First-principles data

AlInY2S6 (R3, No. 146)
functional: MACE-MPA-0+D3(BJ) (machine-learned potential)
lowest optical phonon at the zone centre (negative if imaginary): 74.28 cm⁻¹

Ni3Zn2As (R-3m, No. 166)
functional: MACE-MPA-0 (machine-learned potential)
lowest optical phonon at the zone centre (negative if imaginary): -52.52 cm⁻¹

Ga2BN2P (Imm2), -1% uniaxial strain along [001]
functional: GGA-PBEsol
lowest optical phonon at the zone centre (negative if imaginary): 169.2 cm⁻¹
mean lattice thermal conductivity at 300 K: 79.86 W/(m K)
mean lattice thermal conductivity at 300 K with a single isotope of each element: 85.56 W/(m K)

SrMgAgSn2 (I-4m2)
functional: HSE03
lowest optical phonon at the zone centre (negative if imaginary): 42.30 cm⁻¹

BaSrZnAl (R3m)
functional: GGA-PBEsol
lowest optical phonon at the zone centre (negative if imaginary): 54.71 cm⁻¹
resistivity from phonons at 300 K (in the basal plane): 99.46 μΩ cm
resistivity from phonons at 300 K (along c): 228.8 μΩ cm
electron-phonon coupling constant λ: 0.648
electrons' mean free path at 300 K: 2.167 nm

SnZr2S6 (P-3m1, No. 164)
functional: r2SCAN+rVV10
lowest optical phonon at the zone centre (negative if imaginary): 23.68 cm⁻¹

Ca2ScTaO6 (P4/mmm)
functional: HSE
lowest optical phonon at the zone centre (negative if imaginary): -221.8 cm⁻¹

IrRh3 (Pm-3m, No. 221), +3% [001] uniaxial strain, lateral dimensions fixed
functional: GAM
lowest optical phonon at the zone centre (negative if imaginary): 153.6 cm⁻¹